According to BEEF-vdW, CoIrRu in P3m1 (at 12 GPa) has a density of states within about 0.2 eV of the Fermi level of 1.025 states/eV per atom, a spin polarisation near the Fermi level of -5.52 % and a largest spin moment on one atom of 1.659 μB. According to vdW-DF-cx, Ni₂Au₃Ba in P6/mmm has a density of states within about 0.2 eV of the Fermi level of 0.624 states/eV per atom. According to MS-PBEl, Cu2AuSn4 in R-3m (at 2.5 GPa) has a density of states within about 0.2 eV of the Fermi level of 0.376 states/eV per atom. According to r2SCAN+D3(BJ)-ATM, Sc₅SeS₄ in R3̄m has a density of states within about 0.2 eV of the Fermi level of 0.551 states/eV per atom.